{"compound": "CH3OH* dissociation to CH3O* + H* on Cl/Ir(111) with 7.8 Cl atoms/nm²", "system": "cell cross-section 1.03 nm^2", "method": "optB88-vdW//rev-vdW-DF2", "remark": "the same calculation in rev-vdW-DF2 missed its lab check on clean surfaces' barriers; the layer rearranges into a higher form than its reference, and a lower one may exist; the search may have missed a lower arrangement of the layer", "activation barrier from the adsorbed reactant [eV]": 1.44, "reverse activation barrier from the separately adsorbed products [eV]": 0.49, "energy of the transition state relative to the gas-phase reactant [eV]": 0.75, "energy of the transition state less that on the clean surface, both relative to the gas [eV]": 0.74}
{"compound": "reaction MoH2Cp2* → MoHCp2* + H* on Mo(321) precovered with 10.8 H per nm²", "system": "cell cross-section 1.67 nm^2", "method": "RPBE//rev-vdW-DF2", "remark": "an adsorbate's ring lies on the surface, and has nearly left its metal", "activation barrier from the adsorbed reactant [eV]": 0.09}
{"compound": "RuO3* dissociation to RuO2* + O* on Si/Ru(0001) with 15.7 Si atoms/nm²", "system": "cell cross-section 1.02 nm^2", "method": "r2SCAN+rVV10//rev-vdW-DF2", "remark": "the same calculation in rev-vdW-DF2 missed its lab check on clean surfaces' barriers; the surface itself rearranges; an adsorbed state may be short-lived; the barrier may be far too high, as the path may not begin at the reactant's lowest pose; the layer is metastable; only an estimate, as no saddle converged", "activation barrier from the adsorbed reactant [eV]": 0.64}
{"compound": "elementary step SiH4* → SiH3* + H* on the Si-terminated (10-12) surface of NbSi2 at a preadsorbed Si coverage of 13.7 nm⁻²", "system": "cell cross-section 1.53 nm^2", "method": "RPBE//rev-vdW-DF2", "remark": "the layer has a lower arrangement that the search missed; the reactant is unbound in this method, so this means little", "activation barrier from the adsorbed reactant [eV]": 0.80}